Relaxed structures from a DFT study of an ordered monolayer of the sulfonic acid C4H10O3S (R-SO3H → RSO3* + H*, R = butyl, H* on a surface anion) on bare tetragonal SrTiO3(001), SrO-ended

They can include metastable forms, forms that only their symmetry keeps from distorting, and reference structures, such as a clean host or a free molecule. Many lattices were held, and may come from another functional. Learned potentials proposed many of the starting structures, and made any amorphous part.

A slab (12 C, 30 H, 37 O, 3 S, 12 Sr and 8 Ti atoms), relaxed in rev-vdW-DF2 with the first 20 atoms held:
102
Lattice="5.5023 0 0 0 11.0046 0 0 0 36" pbc="T T F"
O 5.495 0.001 1
O 2.754 2.752 1
O 5.495 5.503 1
O 2.754 8.255 1
Sr 2.751 0.003 1.193
Sr 5.499 2.754 1.193
Sr 2.751 5.505 1.193
Sr 5.499 8.256 1.193
Ti 5.501 0.002 2.918
O 1.31 1.441 2.95
Ti 2.749 2.753 2.918
Ti 5.501 5.505 2.918
O 1.31 6.943 2.95
Ti 2.749 8.256 2.918
O 4.061 1.313 2.957
O 4.188 4.064 2.957
O 1.437 4.192 2.951
O 4.061 6.816 2.957
O 4.188 9.567 2.957
O 1.437 9.694 2.951
O 0.009 5.339 4.942
O 2.722 8.335 4.875
O 0.015 0.023 4.974
Sr 5.5 2.747 5.017
O 2.753 2.795 5.027
Sr 2.75 5.524 4.973
Sr 0 8.29 4.971
Sr 2.731 10.976 5.004
O 4.228 6.96 6.677
Ti 5.442 5.549 6.847
O 1.483 6.725 6.782
Ti 2.709 2.739 6.948
Ti 2.699 8.246 6.932
O 3.998 9.799 6.916
Ti 5.458 11.001 6.882
O 1.539 1.218 6.974
O 4.31 1.53 6.964
O 1.207 9.507 6.981
O 1.273 3.975 7.114
O 4.025 4.244 7.145
O 2.871 8.14 8.703
O 0.05 5.912 8.842
Sr 5.459 2.671 8.99
Sr 2.64 5.621 8.96
O 2.797 2.432 9.057
Sr 5.421 8.344 9.119
Sr 2.667 10.811 9.126
O 0.041 10.96 9.067
H 5.159 5.386 9.577
H 2.658 2.879 9.92
H 5.34 0.232 10
O 1.468 4.255 10.763
O 4.58 4.366 10.837
O 1.56 8.917 10.944
O 3 6.873 11.106
O 3.984 9.109 11.108
O 4.881 1.45 11.238
S 2.798 8.28 11.46
O 2.611 0.604 11.561
S 0.322 4.793 11.573
O 0.354 6.225 11.803
S 3.762 1.258 12.219
O 3.385 2.461 12.944
H 0.683 2.941 12.909
H 4.764 10.243 12.874
C 0.424 3.982 13.147
C 2.584 8.283 13.229
C 4.421 0.117 13.439
H 1.667 7.685 13.367
H 2.432 4.693 13.507
H 2.365 9.327 13.498
H 4.912 4.004 13.571
H 0.903 0.93 13.693
H 3.893 6.641 13.712
H 4.701 8.205 13.682
C 3.768 7.701 13.992
C 1.475 4.624 14.051
H 3.549 10.843 14.053
C 0.017 0.709 14.315
H 1.163 5.649 14.319
H 5.169 1.661 14.749
H 1.911 2.747 14.98
H 0.739 9.795 15.004
C 1.658 3.766 15.306
C 0.399 10.749 15.443
C 3.579 7.836 15.505
H 3.716 4.33 15.71
H 2.393 0.561 15.832
H 2.659 7.302 15.805
H 3.409 8.898 15.762
H 0.697 3.701 15.853
H 4.998 10.506 16.034
H 4.964 6.243 16.062
H 0.186 7.867 16.058
C 2.752 4.269 16.242
C 4.772 7.302 16.298
C 1.475 0.292 16.382
H 2.523 5.269 16.642
H 1.127 1.203 16.896
H 2.888 3.588 17.098
H 1.746 10.556 17.151
H 4.605 7.379 17.384

A slab (12 C, 30 H, 37 O, 3 S, 12 Sr and 8 Ti atoms), relaxed in rev-vdW-DF2 with the first 20 atoms held:
102
Lattice="5.5023 0 0 0 11.0046 0 0 0 36" pbc="T T F"
O 5.495 0.001 1
O 2.754 2.752 1
O 5.495 5.503 1
O 2.754 8.255 1
Sr 2.751 0.003 1.193
Sr 5.499 2.754 1.193
Sr 2.751 5.505 1.193
Sr 5.499 8.256 1.193
Ti 5.501 0.002 2.918
O 1.31 1.441 2.95
Ti 2.749 2.753 2.918
Ti 5.501 5.505 2.918
O 1.31 6.943 2.95
Ti 2.749 8.256 2.918
O 4.061 1.313 2.957
O 4.188 4.064 2.957
O 1.437 4.192 2.951
O 4.061 6.816 2.957
O 4.188 9.567 2.957
O 1.437 9.694 2.951
O 0.006 5.569 4.877
O 5.463 0.057 5.019
O 2.771 2.605 4.95
Sr 5.494 2.776 4.982
Sr 2.75 5.525 4.967
Sr 0.007 8.217 5.003
O 2.765 8.276 4.966
Sr 2.742 10.998 5.011
O 4.017 4.22 6.729
O 1.271 3.978 6.789
Ti 2.79 2.796 6.858
Ti 0.038 5.51 6.939
O 1.54 6.755 6.922
Ti 2.774 8.251 6.876
O 1.215 9.488 6.911
Ti 0.027 10.993 6.936
O 4.252 7.053 6.954
O 3.938 9.786 6.989
O 1.484 1.239 7.056
O 4.232 1.49 7.195
O 5.438 5.397 8.714
O 2.671 3.14 8.881
Sr 2.758 10.955 8.944
Sr 0.092 2.887 8.977
O 2.578 8.185 9.025
O 0.125 10.685 9.027
Sr 2.813 5.59 9.059
Sr 0.043 8.074 9.226
H 3.049 2.632 9.638
H 0.043 0.137 9.891
H 2.926 8.458 9.912
O 1.201 1.495 10.823
O 3.594 1.568 10.879
O 3.788 9.587 10.908
O 1.217 6.105 10.963
O 4.293 6.39 11.048
O 5.202 4.123 11.131
S 5.446 5.531 11.458
S 2.359 1.97 11.646
O 0.314 8.68 11.866
O 2.344 3.382 11.969
S 4.59 9.441 12.179
H 3.482 7.469 12.849
H 2.014 0.032 12.895
O 4.863 10.695 12.854
H 2.47 8.91 12.976
C 2.282 1.062 13.176
C 0.105 5.588 13.237
C 3.465 8.503 13.226
H 1.054 5.051 13.41
H 0.245 6.652 13.487
H 3.303 1.066 13.58
H 0.28 1.737 13.642
H 4.337 3.891 13.621
H 3.501 5.435 13.728
C 4.45 4.929 13.978
C 1.257 1.646 14.145
H 1.572 2.658 14.452
C 3.741 8.626 14.718
H 4.695 8.133 14.985
H 3.856 9.692 14.982
H 0.882 10.716 15.005
H 1.653 8.526 15.242
H 2.462 6.959 15.253
C 1.129 0.726 15.364
C 4.673 4.943 15.493
C 2.592 8.02 15.53
H 0.103 4.396 15.725
H 4.835 5.981 15.838
H 2.107 0.653 15.877
H 4.575 1.229 15.86
H 3.341 3.277 15.945
H 2.571 4.873 16.079
C 3.507 4.32 16.26
C 0.059 1.184 16.351
H 0.279 2.188 16.751
C 2.802 8.145 17.038
H 5.478 0.492 17.205
H 3.689 4.317 17.347
H 2.892 9.203 17.335
H 3.723 7.629 17.356
H 1.962 7.707 17.6

A slab (12 C, 30 H, 37 O, 3 S, 12 Sr and 8 Ti atoms), relaxed in rev-vdW-DF2 with the first 20 atoms held:
102
Lattice="5.5023 0 0 0 11.0046 0 0 0 36" pbc="T T F"
O 5.495 0.001 1
O 2.754 2.752 1
O 5.495 5.503 1
O 2.754 8.255 1
Sr 2.751 0.003 1.193
Sr 5.499 2.754 1.193
Sr 2.751 5.505 1.193
Sr 5.499 8.256 1.193
Ti 5.501 0.002 2.918
O 1.31 1.441 2.95
Ti 2.749 2.753 2.918
Ti 5.501 5.505 2.918
O 1.31 6.943 2.95
Ti 2.749 8.256 2.918
O 4.061 1.313 2.957
O 4.188 4.064 2.957
O 1.437 4.192 2.951
O 4.061 6.816 2.957
O 4.188 9.567 2.957
O 1.437 9.694 2.951
O 5.478 5.419 4.892
O 2.722 8.385 4.91
Sr 2.743 0.011 5.002
O 2.747 2.739 5.009
Sr 5.499 2.794 5.026
Sr 2.77 5.466 4.977
Sr 0.006 8.222 4.972
O 0.03 10.998 5.002
O 1.512 6.765 6.7
O 4.212 7.024 6.757
Ti 2.714 8.212 6.807
Ti 2.74 2.754 6.915
O 3.963 9.793 6.937
Ti 5.476 10.958 6.908
O 1.501 1.224 7.03
O 4.267 1.505 6.992
O 1.256 3.974 7.005
Ti 5.478 5.558 6.981
O 3.978 4.234 7.052
O 1.225 9.485 7.063
O 0.085 5.792 8.74
O 2.865 8.031 8.825
Sr 5.498 2.811 8.947
Sr 2.729 10.986 8.937
O 2.72 2.541 9.062
Sr 2.659 5.482 9.084
O 5.367 10.846 9.073
Sr 5.342 8.181 9.283
H 2.361 8.415 9.578
H 0.022 0.266 9.957
H 2.811 2.867 9.982
O 4.241 4.316 10.671
O 1.151 4.32 10.831
O 0.441 1.528 11.147
O 1.61 8.881 11.059
O 4.023 8.87 11.346
O 2.626 0.493 11.441
S 5.412 4.902 11.409
O 2.735 6.751 11.394
O 5.422 6.355 11.488
S 2.771 8.176 11.707
S 1.536 1.219 12.124
H 0.363 10.263 12.731
O 2.015 2.358 12.891
H 5.059 3.18 12.887
C 5.229 4.251 13.054
H 3.17 4.887 13.219
C 0.756 0.113 13.304
H 4.319 1.049 13.505
H 0.705 4.366 13.546
C 2.665 8.331 13.473
H 0.515 8.195 13.672
H 2.798 9.403 13.67
C 4.079 4.866 13.845
H 3.577 7.811 13.813
H 1.369 6.67 13.916
H 1.578 10.782 13.954
C 5.185 0.803 14.143
H 4.327 5.908 14.11
C 1.419 7.752 14.125
H 0.089 1.75 14.535
H 3.517 3.026 14.775
H 4.428 9.944 14.945
C 3.824 4.029 15.102
C 4.747 10.931 15.322
H 2.76 0.818 15.54
H 1.802 4.742 15.483
C 1.452 8.007 15.636
H 4.771 3.908 15.666
H 1.522 9.094 15.819
C 2.752 4.602 16.025
H 4.808 7.89 16.004
H 0.118 10.738 15.972
H 2.377 7.572 16.055
C 3.629 0.547 16.162
H 0.165 6.349 16.234
H 3.051 5.578 16.44
C 0.241 7.439 16.373
H 3.972 1.47 16.656
H 2.552 3.925 16.872
H 3.287 10.856 16.945
H 0.301 7.637 17.455

A slab (12 C, 30 H, 37 O, 3 S, 12 Sr and 8 Ti atoms), relaxed in rev-vdW-DF2 with the first 20 atoms held:
102
Lattice="5.5023 0 0 0 11.0046 0 0 0 36" pbc="T T F"
O 5.495 0.001 1
O 2.754 2.752 1
O 5.495 5.503 1
O 2.754 8.255 1
Sr 2.751 0.003 1.193
Sr 5.499 2.754 1.193
Sr 2.751 5.505 1.193
Sr 5.499 8.256 1.193
Ti 5.501 0.002 2.918
O 1.31 1.441 2.95
Ti 2.749 2.753 2.918
Ti 5.501 5.505 2.918
O 1.31 6.943 2.95
Ti 2.749 8.256 2.918
O 4.061 1.313 2.957
O 4.188 4.064 2.957
O 1.437 4.192 2.951
O 4.061 6.816 2.957
O 4.188 9.567 2.957
O 1.437 9.694 2.951
O 5.498 5.364 4.95
O 2.727 8.311 4.879
O 0.02 0.024 4.963
Sr 0.02 2.754 5.009
O 2.683 2.79 5.019
Sr 2.799 5.529 4.97
Sr 0.023 8.266 4.968
Sr 2.748 10.988 5.012
O 1.499 6.711 6.757
O 4.253 6.985 6.788
O 4.247 1.522 6.882
Ti 2.785 2.753 6.938
Ti 0.044 5.543 6.861
Ti 2.778 8.273 6.934
O 1.177 9.499 6.923
O 3.965 9.801 6.921
Ti 0.012 10.987 6.871
O 1.462 1.234 7.047
O 3.967 4.244 7.052
O 1.221 3.993 7.165
O 2.679 8.163 8.714
Sr 0.009 2.642 8.936
O 5.429 5.876 8.881
O 2.866 2.445 9.026
Sr 2.787 5.654 8.95
O 5.278 10.915 9.026
Sr 0.014 8.323 9.081
Sr 2.75 10.823 9.228
H 0.253 5.334 9.64
H 0.131 0.167 9.914
H 2.867 2.929 9.881
O 3.86 4.27 10.827
O 1.007 1.298 10.898
O 0.753 4.284 10.882
O 3.932 8.847 10.99
O 2.398 6.876 11.126
O 1.506 9.148 11.051
S 2.65 8.279 11.467
S 5.031 4.709 11.649
O 3.045 0.437 11.874
O 5.045 6.12 11.981
S 1.809 1.188 12.172
O 2.063 2.459 12.821
H 4.664 2.768 12.886
H 0.709 10.228 12.872
H 5.203 0.667 13.002
C 0.699 0.259 13.24
C 4.948 3.792 13.172
C 2.795 8.325 13.248
H 3.738 7.78 13.426
H 2.945 9.387 13.502
H 0.471 3.778 13.568
H 1.504 6.642 13.619
H 2.961 4.491 13.661
H 0.685 8.194 13.735
C 1.629 7.676 13.983
C 3.941 4.383 14.154
H 4.273 5.388 14.466
C 1.001 0.396 14.727
H 1.122 1.464 14.978
H 3.546 2.449 15.004
H 1.96 10.91 14.98
H 4.427 0.304 15.3
H 5.236 9.74 15.31
C 3.81 3.457 15.368
C 1.852 7.681 15.498
C 5.373 10.804 15.572
H 2.78 7.124 15.726
H 2.024 8.716 15.847
H 4.792 3.366 15.872
H 1.767 3.992 15.884
H 0.512 6.023 15.954
H 5.251 7.623 16.081
C 0.682 7.066 16.266
C 2.756 3.925 16.368
H 2.996 4.921 16.774
C 0.117 10.947 17.072
H 2.667 3.227 17.217
H 0.215 1.004 17.354
H 0.863 7.066 17.352
H 1.047 10.436 17.374
H 4.794 10.516 17.661

A slab (4 C, 10 H, 17 O, 1 S, 6 Sr and 4 Ti atoms), relaxed in rev-vdW-DF2 with the first 10 atoms held:
42
Lattice="5.5023 0 0 0 5.5023 0 0 0 36" pbc="T T F"
O 5.495 0.001 1
O 2.754 2.752 1
Sr 2.751 0.003 1.193
Sr 5.499 2.754 1.193
Ti 5.501 0.002 2.918
O 1.31 1.441 2.95
Ti 2.749 2.753 2.918
O 4.061 1.313 2.957
O 4.188 4.064 2.957
O 1.437 4.192 2.951
O 0.029 0.024 4.928
Sr 2.751 0.023 4.976
O 2.714 2.699 4.961
Sr 0 2.768 4.982
Ti 2.782 2.78 6.832
O 3.925 4.27 6.847
O 1.224 3.921 6.949
Ti 0.041 0.016 7.004
O 4.277 1.564 6.97
O 1.571 1.224 7.076
O 5.368 5.362 8.776
Sr 2.863 0.034 8.958
Sr 0.057 2.795 8.977
O 2.939 2.96 9.165
H 2.685 2.648 10.058
O 1.282 1.136 10.783
O 4.396 0.731 11.218
O 0.501 4.326 11.199
S 0.274 0.259 11.461
H 2.713 0.275 12.92
H 1.645 3.441 13.002
C 0.582 0.497 13.214
H 4.088 3.607 13.349
H 0.482 1.583 13.363
C 1.951 5.476 13.661
H 5.254 5.498 13.736
C 2.011 3.962 13.9
C 3.425 3.48 14.221
H 3.437 2.411 14.483
H 2.214 0.492 14.602
H 1.322 3.7 14.726
H 3.86 4.037 15.07

A slab (4 C, 10 H, 17 O, 1 S, 6 Sr and 4 Ti atoms), relaxed in rev-vdW-DF2 with the first 10 atoms held:
42
Lattice="5.5023 0 0 0 5.5023 0 0 0 36" pbc="T T F"
O 5.495 0.001 1
O 2.754 2.752 1
Sr 2.751 0.003 1.193
Sr 5.499 2.754 1.193
Ti 5.501 0.002 2.918
O 1.31 1.441 2.95
Ti 2.749 2.753 2.918
O 4.061 1.313 2.957
O 4.188 4.064 2.957
O 1.437 4.192 2.951
O 0.028 0.026 4.93
Sr 2.748 0.023 4.976
O 2.719 2.697 4.963
Sr 5.501 2.766 4.985
Ti 2.781 2.783 6.834
O 3.919 4.278 6.849
O 1.218 3.916 6.944
Ti 0.041 0.016 7.007
O 4.28 1.57 6.985
O 1.574 1.221 7.075
O 5.377 5.352 8.78
Sr 2.869 0.044 8.957
Sr 0.059 2.801 8.991
O 2.925 2.975 9.171
H 2.694 2.649 10.066
O 1.29 1.133 10.781
O 4.395 0.789 11.204
O 0.452 4.346 11.238
S 0.26 0.29 11.469
H 2.698 0.343 12.935
H 1.637 3.505 13.04
C 0.565 0.561 13.217
H 0.468 1.65 13.342
H 4.076 3.67 13.39
C 1.934 0.046 13.676
H 5.236 0.073 13.75
C 1.998 4.038 13.933
C 3.413 3.563 14.265
H 2.19 0.577 14.612
H 3.425 2.501 14.553
H 1.308 3.784 14.76
H 3.848 4.14 15.1

A slab (4 C, 10 H, 17 O, 1 S, 6 Sr and 4 Ti atoms), relaxed in rev-vdW-DF2 with the first 10 atoms held:
42
Lattice="5.5023 0 0 0 5.5023 0 0 0 36" pbc="T T F"
O 5.495 0.001 1
O 2.754 2.752 1
Sr 2.751 0.003 1.193
Sr 5.499 2.754 1.193
Ti 5.501 0.002 2.918
O 1.31 1.441 2.95
Ti 2.749 2.753 2.918
O 4.061 1.313 2.957
O 4.188 4.064 2.957
O 1.437 4.192 2.951
O 2.78 2.779 4.932
Sr 5.5 2.755 4.973
Sr 2.752 5.501 4.974
O 5.459 5.475 4.955
Ti 0 0.012 6.838
O 1.404 1.317 6.85
O 4.183 1.409 6.947
O 1.316 4.099 6.922
Ti 2.744 2.756 7.014
O 4.097 4.195 7.033
Sr 2.713 0.023 8.843
O 2.663 2.676 8.848
Sr 0.018 2.753 8.834
O 0.211 0.126 9.022
H 5.216 5.464 9.869
O 3.887 5.066 10.955
O 5.225 3.051 11.228
H 2.512 2.682 11.536
S 4.366 4.03 11.953
C 2.89 3.164 12.454
H 2.167 3.939 12.759
H 1.561 0.809 12.983
O 5.01 4.624 13.103
H 3.959 1.465 13.277
C 3.152 2.158 13.57
C 1.879 1.366 13.884
H 1.053 2.066 14.105
H 3.495 2.697 14.469
H 2.916 5.219 14.863
C 2.069 0.397 15.049
H 1.164 5.293 15.206
H 2.284 0.943 15.983

A slab (8 C, 20 H, 48 O, 2 S, 18 Sr and 12 Ti atoms), relaxed in rev-vdW-DF2 with the first 30 atoms held:
108
Lattice="-5.5023 11.0046 0 -5.5023 -5.5023 0 0 0 36" pbc="T T F"
O -5.509 0.001 1
O -0.007 0.001 1
O -8.251 2.752 1
O -2.748 2.752 1
O -5.509 5.503 1
O -8.251 8.255 1
Sr -5.506 -2.748 1.193
Sr -8.254 0.002 1.193
Sr -2.751 0.002 1.193
Sr -5.506 2.754 1.193
Sr -8.254 5.505 1.193
Sr -5.506 8.256 1.193
O -4.192 -4.062 2.95
Ti -2.753 -2.749 2.918
Ti -5.504 0.002 2.918
Ti -0.002 0.002 2.918
O -4.192 1.441 2.95
Ti -8.255 2.753 2.918
Ti -2.753 2.753 2.918
Ti -5.504 5.505 2.918
O -4.192 6.943 2.95
O -6.817 -1.438 2.957
O -4.065 -1.311 2.951
O -6.943 1.313 2.957
O -1.441 1.313 2.957
O -6.817 4.064 2.957
O -9.568 4.192 2.951
O -4.065 4.192 2.951
O -6.943 6.816 2.957
O -6.817 9.567 2.957
O -5.44 -0.114 4.908
O -8.374 2.813 4.908
Sr -5.478 2.777 4.929
O -2.723 2.771 4.924
Sr -8.217 5.471 4.95
O -5.484 5.537 4.922
Sr -5.576 -2.687 4.995
O -2.806 -2.728 5.018
Sr -2.786 0.041 4.951
O -10.981 5.459 5.017
Sr -2.755 5.501 4.979
Sr -5.443 8.185 4.994
O -6.77 1.487 6.64
O -3.967 1.215 6.806
O -7.042 4.29 6.801
Ti -0.022 -0.009 6.882
O -1.242 1.488 6.944
Ti -8.201 2.721 6.948
O -4.3 3.957 6.899
O -6.771 7.016 6.945
Ti -8.269 8.236 6.883
O -7.014 -1.256 6.986
Ti -5.537 0.056 6.952
Ti -2.808 2.755 6.986
Ti -5.501 5.45 6.985
O -4.013 6.745 6.987
O -1.53 -1.247 7.057
O -9.506 6.729 7.065
O -4.239 -1.542 7.157
O -9.8 4.02 7.152
Sr -2.885 0.071 8.815
O -5.574 0.31 8.764
O -7.948 2.684 8.76
Sr -8.183 5.375 8.813
Sr -5.717 -2.677 8.857
O -2.847 2.684 8.878
O -5.574 5.409 8.876
Sr -5.428 8.045 8.852
Sr -8.185 0.073 8.989
Sr -5.478 2.781 9.081
O -0.289 0.284 9.203
O -7.967 7.975 9.204
H -2.949 -2.631 9.954
H -10.888 5.303 9.95
O -4.242 -1.374 10.745
O -9.617 4.026 10.736
O -6.658 -1.022 10.913
O -3.78 7.109 10.907
S -5.338 -0.645 11.478
S -8.896 2.925 11.469
O -5.071 0.782 11.611
O -7.467 3.179 11.598
H -1.921 2.588 12.016
H -5.648 6.328 12.049
H -1.005 0.231 12.129
H -8.008 7.236 12.096
H -4.923 -3.343 12.388
H -6.089 8.836 12.358
H -2.666 0.34 12.763
H -7.908 5.596 12.784
C -1.627 0.656 12.937
C -7.596 6.641 12.93
C -1.518 2.179 12.955
C -6.073 6.752 12.971
C -5.57 -2.869 13.15
C -5.331 -1.356 13.13
C -9.608 2.94 13.121
C -5.62 8.206 13.138
H -4.346 -1.095 13.547
H -9.346 3.927 13.533
H -6.105 -0.802 13.687
H -9.057 2.168 13.683
H -2.147 2.595 13.764
H -5.671 6.145 13.803
H -1.28 0.209 13.885
H -8.059 7.017 13.859
H -5.204 -3.25 14.121
H -6.008 8.594 14.098

A slab (8 C, 20 H, 48 O, 2 S, 18 Sr and 12 Ti atoms), relaxed in rev-vdW-DF2 with the first 30 atoms held:
108
Lattice="-5.5023 11.0046 0 -5.5023 -5.5023 0 0 0 36" pbc="T T F"
O -5.509 0.001 1
O -0.007 0.001 1
O -8.251 2.752 1
O -2.748 2.752 1
O -5.509 5.503 1
O -8.251 8.255 1
Sr -5.506 -2.748 1.193
Sr -8.254 0.002 1.193
Sr -2.751 0.002 1.193
Sr -5.506 2.754 1.193
Sr -8.254 5.505 1.193
Sr -5.506 8.256 1.193
O -4.192 -4.062 2.95
Ti -2.753 -2.749 2.918
Ti -5.504 0.002 2.918
Ti -0.002 0.002 2.918
O -4.192 1.441 2.95
Ti -8.255 2.753 2.918
Ti -2.753 2.753 2.918
Ti -5.504 5.505 2.918
O -4.192 6.943 2.95
O -6.817 -1.438 2.957
O -4.065 -1.311 2.951
O -6.943 1.313 2.957
O -1.441 1.313 2.957
O -6.817 4.064 2.957
O -9.568 4.192 2.951
O -4.065 4.192 2.951
O -6.943 6.816 2.957
O -6.817 9.567 2.957
O -5.436 -0.115 4.907
Sr -2.786 0.041 4.948
O -8.376 2.814 4.907
Sr -5.477 2.78 4.929
O -2.724 2.771 4.923
Sr -8.216 5.47 4.947
O -5.483 5.538 4.923
Sr -5.577 -2.687 4.993
O -2.804 -2.728 5.016
O -10.979 5.457 5.016
Sr -2.758 5.502 4.977
Sr -5.442 8.183 4.994
O -6.775 1.481 6.631
O -3.967 1.218 6.802
O -7.04 4.289 6.797
Ti -0.021 -0.01 6.88
Ti -5.535 0.058 6.946
O -1.243 1.484 6.943
Ti -8.199 2.721 6.948
O -4.295 3.962 6.901
O -6.776 7.012 6.947
Ti -8.269 8.236 6.88
O -7.009 -1.261 6.983
Ti -2.807 2.755 6.985
Ti -5.502 5.448 6.987
O -4.016 6.75 6.99
O -1.525 -1.251 7.058
O -9.509 6.733 7.063
O -4.234 -1.539 7.153
O -9.795 4.023 7.155
Sr -5.71 -2.678 8.847
Sr -2.88 0.07 8.809
O -5.574 0.313 8.756
O -7.937 2.684 8.759
Sr -8.186 5.377 8.805
Sr -5.437 8.05 8.847
O -2.842 2.684 8.877
O -5.578 5.408 8.878
Sr -8.185 0.073 8.977
Sr -5.474 2.776 9.104
O -0.285 0.285 9.198
O -7.974 7.978 9.204
H -10.887 5.306 9.948
H -2.953 -2.625 9.954
O -4.248 -1.366 10.734
O -9.618 4.029 10.731
O -6.661 -0.975 10.913
O -3.786 7.113 10.898
S -5.331 -0.612 11.46
S -8.899 2.926 11.462
O -5.04 0.814 11.569
O -7.469 3.179 11.595
H -1.756 2.503 11.899
H -7.956 7.169 12.014
H -5.593 6.279 12.101
H -0.708 0.2 12.152
H -6.087 8.8 12.318
H -4.768 -3.275 12.458
H -2.422 0.226 12.64
H -7.878 5.559 12.77
C -1.42 0.61 12.889
C -1.395 2.137 12.873
C -7.578 6.61 12.888
C -6.06 6.735 12.988
C -5.327 -1.3 13.122
C -9.613 2.94 13.113
C -5.623 8.196 13.12
C -5.492 -2.824 13.16
H -9.358 3.929 13.524
H -4.364 -0.989 13.557
H -2.103 2.534 13.624
H -6.137 -0.775 13.654
H -9.06 2.172 13.679
H -8.081 7.02 13.781
H -1.135 0.209 13.877
H -5.693 6.165 13.861
H -6.027 8.607 14.064
H -5.179 -3.163 14.165

A slab (8 C, 20 H, 48 O, 2 S, 18 Sr and 12 Ti atoms), relaxed in rev-vdW-DF2 with the first 30 atoms held:
108
Lattice="-5.5023 11.0046 0 -5.5023 -5.5023 0 0 0 36" pbc="T T F"
O -5.509 0.001 1
O -0.007 0.001 1
O -8.251 2.752 1
O -2.748 2.752 1
O -5.509 5.503 1
O -8.251 8.255 1
Sr -5.506 -2.748 1.193
Sr -8.254 0.002 1.193
Sr -2.751 0.002 1.193
Sr -5.506 2.754 1.193
Sr -8.254 5.505 1.193
Sr -5.506 8.256 1.193
O -4.192 -4.062 2.95
Ti -2.753 -2.749 2.918
Ti -5.504 0.002 2.918
Ti -0.002 0.002 2.918
O -4.192 1.441 2.95
Ti -8.255 2.753 2.918
Ti -2.753 2.753 2.918
Ti -5.504 5.505 2.918
O -4.192 6.943 2.95
O -6.817 -1.438 2.957
O -4.065 -1.311 2.951
O -6.943 1.313 2.957
O -1.441 1.313 2.957
O -6.817 4.064 2.957
O -9.568 4.192 2.951
O -4.065 4.192 2.951
O -6.943 6.816 2.957
O -6.817 9.567 2.957
O -5.438 -0.115 4.908
Sr -2.787 0.043 4.949
O -8.375 2.82 4.906
Sr -5.476 2.777 4.932
O -2.721 2.771 4.923
Sr -8.213 5.468 4.948
O -5.488 5.536 4.922
Sr -5.579 -2.685 4.995
O -2.806 -2.728 5.017
O -10.978 5.461 5.016
Sr -2.755 5.496 4.978
Sr -5.44 8.182 4.995
O -6.778 1.48 6.629
O -3.969 1.22 6.8
O -7.036 4.285 6.807
Ti -0.018 -0.009 6.879
O -1.246 1.481 6.948
Ti -8.199 2.721 6.942
O -4.289 3.967 6.894
O -6.776 7.012 6.948
Ti -8.265 8.238 6.878
O -7.007 -1.262 6.988
Ti -5.536 0.06 6.951
Ti -2.811 2.755 6.991
Ti -5.496 5.45 6.984
O -4.019 6.752 6.973
O -1.523 -1.252 7.054
O -9.512 6.737 7.07
O -4.231 -1.535 7.158
O -9.794 4.027 7.153
Sr -5.704 -2.684 8.844
Sr -2.877 0.069 8.804
O -5.577 0.323 8.762
O -7.961 2.666 8.754
Sr -8.176 5.384 8.801
O -2.849 2.685 8.88
O -5.558 5.418 8.875
Sr -5.425 8.054 8.855
Sr -8.187 0.072 8.98
Sr -5.493 2.785 9.133
O -0.29 0.276 9.205
O -7.962 7.974 9.213
H -2.933 -2.636 9.971
H -10.884 5.31 9.958
O -4.223 -1.362 10.737
O -9.584 4.043 10.74
O -6.641 -1.016 10.924
O -3.706 7.135 10.972
S -5.317 -0.635 11.473
S -8.798 2.974 11.452
O -7.365 3.258 11.476
O -5.052 0.794 11.6
H -1.627 2.382 11.867
H -0.571 0.1 12.27
H -4.658 -3.297 12.485
H -5.963 8.771 12.63
H -2.303 0.144 12.687
C -1.293 2.067 12.868
H -5.453 7.09 12.873
C -1.312 0.543 12.958
C -5.29 -1.334 13.132
C -9.382 3.033 13.149
C -5.407 -2.861 13.173
C -5.343 8.115 13.267
H -9.21 4.066 13.495
H -4.338 -0.99 13.567
H -2.029 2.496 13.572
H -6.116 -0.838 13.668
H -8.714 2.358 13.709
H -1.069 0.193 13.976
H -5.105 -3.185 14.187
H -7.954 8.46 14.173
H -7.497 6.759 14.404
C -5.863 8.171 14.704
C -7.338 7.781 14.785
H -5.724 9.19 15.11
H -5.26 7.498 15.34
H -7.716 7.821 15.819
